Simulation summary

crystal & space group & theory & D(E) averaged from about 0.2 eV below to about 0.2 eV above E$_F$ [states/eV per atom] \\
\hline
TaSSe & P63mc & PBE+D3(BJ) & 0.796 \\